Q: What does r2SCAN give for the (010) surface of CaPdIn4 in Cmcm (ending in half a plane of In over In)?
A: The workfunction is 4.12 eV.

Q: What does r2SCAN give for Ag$_{2}$AlF$_{6}$ (011) in P2$_{1}$/c (top layer F, then AgF, F and AgF$_{2}$)?
A: The workfunction is 7.15 eV.

Q: What does r2SCAN give for the (010) surface of Tb2Rh3Sn5 in Cmc21 (ending in half a plane of Tb over Sn)?
A: The workfunction is 3.21 eV.

Q: What does r2SCAN give for the (111) surface of Y6Zn23 in Fm-3m (ending in 3 Zn over Zn)?
A: The workfunction is 4.26 eV.